Simulation summary

crystal; space group; system; method; d(H–Ga) at the defect [Å]
α-Al2O3; R-3c; Ga on Al's site next to interstitial H, charge -1, C3 symmetry; HSE06 at r²SCAN's lattice; 1.582